r2SCAN predicts that C3La4Se3Y2 (space group C2/m) (remark: doubtful: the cell and its end members may not have kept one structure) has an energy of mixing from Y2CSe and La2CSe in the R-3m structure of 28.02 meV/atom.